{"formula": "a-SiO2 with an OH site density of 4.1 sites/nm²", "case": "(dimethylamino)trimethylsilane adsorbed, 1.45 nm² supercell, gas pressure 10 Pa", "xc": "transition-state theory on ωB97M-V//r2SCAN+rVV10", "remark": "not checked against measurements; one patch of a glass that a learned potential made; the slab has a lower form", "log10 of the equilibrium fractional coverage by the intact molecule at 250 °C, ignoring reactions": -4.8}